First-principles data

Formula & Space group & Case & Functional & Result \\
\hline
Cd$_2$Bi$_2$O$_7$ & #227 & - & MACE-MPA-0 (machine-learned potential) & bulk elastic modulus 103 GPa \\
AuCu$_3$Sn$_4$ & #10 & ε = +3% along [100], all other strain components zero & SevenNet-l3i5 (machine-learned potential) & E$_{strain}$ 6.161 meV/atom; uniaxial tensile stress (negative in compression) 3.080 GPa \\